First-principles data

Rh(CH2CHCH2)3* + O* -> Rh(CH2CHCH2)2* + CH2CHCH2O* on Rh (111) by RPBE//rev-vdW-DF2 (remark: this method puts whole depositions too far uphill) => energy of reaction with all species adsorbed separately -1.17 eV
reaction Si2H6* → 2 SiH3* on Co/Si-terminated CoSi(100) precovered with 3.2 Me-amd per nm², 1.56 nm² cell, Me-amd: N,N'-dimethylacetamidinate by RPBE//rev-vdW-DF2 (remark: not checked against measurements; it may split as it lands; the layer has a lower arrangement that the search missed) => energy of reaction with all species adsorbed separately -0.76 eV
reaction cyclo[C(CH3)CH(Si)CHCHCH]* → (MeCp)* + Si* on Sc/Si-terminated ScSi(010) (axes c < a < b) by r²SCAN+rVV10//rev-vdW-DF2 (remark: not checked against measurements) => energy of reaction with all species adsorbed separately -1.66 eV
the reaction Al(Me-amd)I2* → AlI2* + Me-amd* on Al-terminated Ni2Al3(10-11), Me-amd: N,N'-dimethylacetamidinate by rev-vdW-DF2 (remark: this method puts whole depositions too far uphill; an adsorbate has partly split) => energy of reaction with all species adsorbed separately -0.08 eV
clean Ta(110), reaction WCl4* → WCl3* + Cl* (further dissociation; following WCl5 → WCl4* + Cl*; the grafted W is bonded to four Ta of the surface), 1.23 nm² surface cell by RPBE//r²SCAN+rVV10 (remark: not checked against measurements; other bonds change too; the starting surface has a lower form) => net energy change on reaction, ΔE -1.73 eV
*CH3CH → *CH2CH + *H on the Hf/N-terminated HfN(100) facet by optB88-vdW//rev-vdW-DF2 (remark: not checked against measurements) => energy of reaction with all species adsorbed separately -0.29 eV
the reaction Ru(chd)(CO)3* + O* → Ru(cyclo[CH2CHCHCHCHCH])(CO)3* + OH* on Ru(10-11), chd: 1,3-cyclohexadiene by r²SCAN+rVV10//rev-vdW-DF2 (remark: this method puts whole depositions too far uphill; an adsorbate's ring lies on the surface, and has nearly left its metal) => energy of reaction with all species adsorbed separately -0.30 eV
Co(tmeda)Cl2* + SiCl3* → Co(tmeda)Cl* + SiCl4* on CoSi2(111) (Si-terminated), tmeda: tetramethylethylenediamine by RPBE//rev-vdW-DF2 (remark: this method puts whole depositions too far uphill) => energy of reaction with all species adsorbed separately -0.09 eV
elementary step SiH3OC(CH3)(CHC(CH3)(O))(ads) → acac(ads) + SiH3(ads) on the Pt(111) surface, acac: acetylacetonate by optB88-vdW//rev-vdW-DF2 (remark: not checked against measurements; a lower, chelated state may have been missed) => energy of reaction with all species adsorbed separately -0.28 eV
(10-10) surface of AlN with one NH2 group on each outermost aluminum atom and one hydrogen atom on each outermost nitrogen atom, reaction N-AlH2(NMe3)* + NH3 → N-AlH(NH2)(NMe3)* + H2 (co-reactant's ligand exchange; following N-H* + AlH3(NMe3) → N-AlH2(NMe3)* + H2; the grafted Al is bonded to one N and two NH2 of the surface), 0.93 nm² supercell by r²SCAN+rVV10 (remark: not checked against measurements; other bonds change too) => reaction energy after byproduct desorption, relative to the separated reactants -0.68 eV, E_des of the gas-phase product 0.09 eV
splitting of surface-bound N2H4 into 2 surface-bound NH2 fragments on the (110) face of molybdenum already carrying 1.1 C6H6 per square nanometer, surface cell area 1.75 nm² by optB88-vdW//rev-vdW-DF2 (remark: not checked against measurements) => energy of reaction with all species adsorbed separately -2.79 eV
amorphous GeSe2, reaction Se-Se + H2S → Se-SH + H-Se of one molecule with one Se-Se bond, at one 2.35 Å bond picked as typical, with the attacked Se bonded to 1 Se and 1 Ge, and the leaving Se to 1 Se and 1 Ge at an angle of 94° to the bond by r²SCAN on r²SCAN+rVV10 geometries (remark: the same calculation in r2SCAN+rVV10 missed its lab check on reaction energies; a learned potential made the glass) => reaction energy ΔE referenced to the isolated molecule and the bare glass, negative if favorable 0.40 eV
MoBr4_ads + H_ads → MoBr3_ads + HBr_ads on mixed Mo/Si-terminated tetragonal MoSi2(110) by optB88-vdW//rev-vdW-DF2 (remark: this method puts whole depositions too far uphill) => energy of reaction with all species adsorbed separately 1.62 eV
Si(110) covered by 1 ML H (one per top Si atom), etch step (*Si)(*SiH)SiCl2 + Cl(g) → (*SiH)SiCl3 + *Si• (Cl• breaking the Si-Si back bond; once the site has reacted with 1 HCl), 1.25 nm² surface cell by r²SCAN+rVV10 (remark: not checked against measurements; other bonds change too; without the halogen atom's spin-orbit coupling) => reaction energy ΔE_r from the isolated reactants to the product -3.19 eV
the reaction CH3OH* → CH3* + OH* on Ir(111) precovered with 1.9 (MeCp) per nm², 1.61 nm² cell by RPBE//rev-vdW-DF2 (remark: not checked against measurements) => energy of reaction with all species adsorbed separately 0.14 eV
glassy MgAl2O4, reaction Mg-O + HF → Mg-F + H-O of one molecule with one Mg-O bond, for one 2.01 Å bond chosen for a low-energy transition state, attacked Mg bonded to 5 O, leaving O bonded to 2 Al and 1 Mg at 98° and 151° to that bond by rev-vdW-DF2 on r²SCAN+rVV10 geometries (remark: the same calculation in r2SCAN+rVV10 missed its lab check on reaction energies; a learned potential made the glass; other bonds change too; the search is unsure in glasses with a metal; the attacked bond doesn't fully break) => reaction energy ΔE referenced to the isolated molecule and the bare glass, negative if favorable -0.89 eV
reaction Si3H8* → SiH3SiH2* + SiH3* on Si-terminated PtSi(011) (axes b < a < c) precovered with 5.1 F per nm², surface cell area 1.58 nm² by optB88-vdW//rev-vdW-DF2 (remark: not checked against measurements; it may split as it lands) => energy of reaction with all species adsorbed separately -0.30 eV
SiBr2Cl2* scission to SiBr2Cl* + Cl* on Si-terminated ZrSi2 (021) (axis convention c < a < b) by optB88-vdW//rev-vdW-DF2 (remark: not checked against measurements) => energy of reaction with all species adsorbed separately -1.64 eV
hydroxylated α-cristobalite SiO2(101) with 4.9 single silanols per nm², reaction O-AlMeCl* + OH → O-AlCl(OH)* + Me (ligand's substitution by a radical; following O-H* + AlMe2Cl → O-AlMeCl* + CH4; the grafted Al is bonded to one O and one OH of the surface), 1.63 nm² surface cell by RPBE//r²SCAN+rVV10 (remark: not checked against measurements) => net reaction energy including product desorption, from separated reactants to separated products -1.87 eV, energy of the separated products relative to the separated reactants, at the best site found -2.02 eV, reaction energy to the adsorbed product state, referenced to the separated reactants, before desorption -1.83 eV, desorption energy of the gas-phase product -0.04 eV
reaction Al(CH3)2(Cp)* → Al(CH3)2* + (Cp)* on Al-terminated NiAl(100) by optB88-vdW//rev-vdW-DF2 (remark: this method puts whole depositions too far uphill; an adsorbate's ring lies on the surface, and has nearly left its metal) => energy of reaction with all species adsorbed separately -0.51 eV
the reaction Ta(CH3OH)(CH3O)4(NH)* → Ta(CH3O)4(NH)* + CH3OH* on N-terminated ε-TaN(10-11) by RPBE//rev-vdW-DF2 (remark: this method puts whole depositions too far uphill) => energy of reaction with all species adsorbed separately -1.32 eV
CH3CHCH2* → CH3CHCH* + H* on the Si/Ti-terminated C54-TiSi2(131) surface (lattice parameters a < b < c) by r²SCAN+rVV10//rev-vdW-DF2 (remark: not checked against measurements) => energy of reaction with all species adsorbed separately -0.04 eV
otherwise clean Si(001)-2×1 with one C atom at the nearest like top-layer site not bonded to the site, reaction SiH3* → SiH2* + H* (decomposition of an adsorbed fragment; the group's H moves to a surface Si atom that is three or more bonds from its site) at the two atoms of one dimer (Si-SiH3 and Si-H), 2.36 nm² surface cell by rev-vdW-DF2//r²SCAN+rVV10 (remark: not checked against measurements; a bare dimer is flat rather than buckled in some state) => net energy change on reaction, ΔE 0.75 eV, ΔE to the best-site product found -0.70 eV
reaction Al(CH3CH(CH2)CH3)(dmap)* → Al(CH3CH(CH2)CH3)* + dmap* on Al/Cu-terminated η2-CuAl(001) (axes b < c < a), dmap: 1-dimethylamino-2-propoxide by rev-vdW-DF2 (remark: this method puts whole depositions too far uphill) => energy of reaction with all species adsorbed separately 0.43 eV